DFT (PBEsol) run on NaAlTe2 (R-3m) (remark: doubtful) finished: static dielectric constant = 17